the aqueous cleavage of the Si-Ge bond of SiH2-Ge on an edge of a ten-atom cage cut from silicon and capped with H, as on a (100) face, with Si elsewhere (a cluster model of SiGe) by water (direct pathway with no adduct intermediate, in pure water, 3 extra water molecules treated explicitly) was studied in B3LYP-D4/C-PCM (remark: this method missed its lab check; ωB97M-V's barriers for Ge and SiGe are far above those from measured etch rates), where its Gibbs energy rise at 25 °C (between the two points that set ωB97M-V's barrier) equals 100.4 kJ/mol. aqueous-phase Si–N bond breaking by HF in silicon nitride modeled by the SiF3-N(SiH3)2 cluster (4 additional explicit H₂O, etchant at 1 mol L⁻¹, associative reaction path) was studied in B3LYP-D4/C-PCM (remark: this method missed its lab check; rough, as its top isn't a saddle; ωB97M-V's Si-N barriers are far below those from measured etch rates), where its Gibbs energy rise at 25 °C (between the two points that set ωB97M-V's barrier) equals 34.5 kJ/mol. the aqueous cleavage of the Si-O bond of Si(OSiH3)3-OH (a cluster model of SiO2) by water (helped by H2SO4) (3 further explicit waters, etchant at 1 mol/L, its parts already together, associative path) was studied in B3LYP-D4/C-PCM (remark: this method missed its lab check), where its Gibbs energy rise at 25 °C (between the two points that set ωB97M-V's barrier) equals 70.6 kJ/mol. the aqueous oxidation of the Ge-Ge bond of Ge(OH)2F-GeH3 (a cluster model of germanium) by HO2⁻ (3 further explicit waters, etchant at 1 mol/L, multistep oxidation) was studied in B3LYP-D4/C-PCM (remark: this method missed its lab check; ωB97M-V's barriers for Ge and SiGe are far above those from measured etch rates), where its Gibbs energy rise at 25 °C (between the two points that set ωB97M-V's barrier) equals 62.0 kJ/mol. Within B3LYP-D4/C-PCM, the reaction of H3PO4 with the indium silicate model compound In(OH)2(H2O)-OSi(OH)3 to break the In–O bond under aqueous conditions (3 extra explicit H2O, [etchant] = 1 M, incoming ligand coordinates to the metal first) (remark: this method missed its lab check; the metal has fewer neighbors than in many solids, so may react far more easily than its film; the metal may hold too few waters; ωB97M-V's barriers on metals are below measured ones; forms with a further bridge, which can be much lower, were left out) is found to have a Gibbs energy rise at 25 °C (between the two points that set ωB97M-V's barrier) of 50.0 kJ/mol. Within B3LYP-D4/C-PCM, the reaction of the F⁻ anion with Ge(OH)3–OGe(OH)3 (model compound for GeO2) that cleaves the Ge–O linkage in water (1 extra explicit H2O, 1 M etchant, associative mechanism) (remark: this method missed its lab check; with so few waters the barrier may be far off) is found to have a Gibbs energy rise at 25 °C (between the two points that set ωB97M-V's barrier) of 51.1 kJ/mol. Within B3LYP-D4/C-PCM, the oxidation of the Si–Ge bond in the SiGe cluster model Si(GeH3)(OH)2-GeH3 by HO2⁻ in water (1 M etchant, +4 explicit H2O, multi-step oxidation) (remark: this method missed its lab check; ωB97M-V's barriers for Ge and SiGe are far above those from measured etch rates) is found to have a Gibbs energy rise at 25 °C (between the two points that set ωB97M-V's barrier) of 35.0 kJ/mol. Within B3LYP-D4/C-PCM, the aqueous cleavage of the Zn-O bond of Zn(OH)(H2O)2-OIn(OH)2(H2O) (a cluster model of an oxide of In, Ga, Zn or Sn, such as IGZO or ITO) by HF with H3O⁺ (microsolvated by 3 additional H2O, c(preassociated etchant) = 1 mol/L, entering ligand first adds to the metal center) (remark: this method missed its lab check; the metal has fewer neighbors than in many solids, so may react far more easily than its film; the metal may hold too few waters; ωB97M-V's barriers on metals are below measured ones; forms with a further bridge, which can be much lower, were left out) is found to have a Gibbs energy rise at 25 °C (between the two points that set ωB97M-V's barrier) of 30.6 kJ/mol. Within B3LYP-D4/C-PCM, the breaking of the germanium–germanium bond in Ge(GeH3)2(OH)-GeH3 (a molecular model of germanium) by the OH⁻ anion with the N(CH3)4⁺ cation in water (3 extra explicit H2O, [preassociated etchant] = 1 M, direct route, no adduct) (remark: this method missed its lab check; ωB97M-V's barriers for Ge and SiGe are far above those from measured etch rates) is found to have a Gibbs energy rise at 25 °C (between the two points that set ωB97M-V's barrier) of 81.6 kJ/mol. the hydrolytic scission of the Si–O linkage of SiF3-OSi(NH2)3, a molecular model of silicon oxynitride, facilitated by H3PO4 in aqueous medium (3 additional explicit H₂O, etchant at 1 mol L⁻¹, associative reaction path) was studied in B3LYP-D4/C-PCM (remark: this method missed its lab check; another of the molecules may react from a side branch more easily), where its Gibbs energy rise at 25 °C (between the two points that set ωB97M-V's barrier) equals 47.7 kJ/mol. the cleavage of the Si-N bond in Si(NH2)(OH)2-NHSiH3 (Si3N4 cluster model) by aqueous HF in the presence of HCl (1 M pre-complexed etchant, +3 explicit H2O, associative route) was studied in B3LYP-D4/C-PCM (remark: this method missed its lab check; probably overstates the barrier, as another protonated group would leave first; rough, as its top isn't a saddle; ωB97M-V's Si-N barriers are far below those from measured etch rates), where its Gibbs energy rise at 25 °C (between the two points that set ωB97M-V's barrier) equals 12.4 kJ/mol. the aqueous cleavage of the Sn-O bond of Sn(OH)2F-OSn(OH)3 (a cluster model of SnO2) by acid hydrolysis with H3O⁺ (3 further explicit waters, etchant at 1 mol/L, hydrolysis) was studied in B3LYP-D4/C-PCM (remark: this method missed its lab check; the metal has fewer neighbors than in many solids, so may react far more easily than its film; the metal may hold too few waters; ωB97M-V's barriers on metals are below measured ones; forms with a further bridge, which can be much lower, were left out), where its Gibbs energy rise at 25 °C (between the two points that set ωB97M-V's barrier) equals 50.4 kJ/mol. Within B3LYP-D4/C-PCM, aqueous-phase Si–N bond breaking by H3PO4 in silicon nitride modeled by the Si(OH)3-NHSiH3 cluster (without additional explicit water molecules, etchant 1 mol L⁻¹, associative route) (remark: this method missed its lab check; ωB97M-V's Si-N barriers are far below those from measured etch rates) is found to have a Gibbs energy rise at 25 °C (between the two points that set ωB97M-V's barrier) of 19.8 kJ/mol. Within B3LYP-D4/C-PCM, aqueous-phase Si–N bond breaking by HF in silicon nitride modeled by the SiF3-NHSiH3 cluster (1 extra explicit H2O, 1 M etchant, associative mechanism) (remark: this method missed its lab check; rough, as its top isn't a saddle; ωB97M-V's Si-N barriers are far below those from measured etch rates) is found to have a Gibbs energy rise at 25 °C (between the two points that set ωB97M-V's barrier) of 55.0 kJ/mol. Within B3LYP-D4/C-PCM, the aqueous cleavage of the Si-O bond of Si(OSiH3)(OH)F-OSiH3 (a cluster model of SiO2) by two HF (3 further explicit waters, etchant at 1 mol/L, its parts already together, associative path) (remark: this method missed its lab check) is found to have a Gibbs energy rise at 25 °C (between the two points that set ωB97M-V's barrier) of 55.9 kJ/mol. Within B3LYP-D4/C-PCM, Si-O bond breaking in Si(OH)3-OSi(CH3)3 by water attack aided by H3PO4 in water, as a cluster model of a silylated oxide or low-k film (3 additional explicit H₂O, etchant at 1 mol L⁻¹, associative reaction path) (remark: this method missed its lab check) is found to have a Gibbs energy rise at 25 °C (between the two points that set ωB97M-V's barrier) of 84.4 kJ/mol.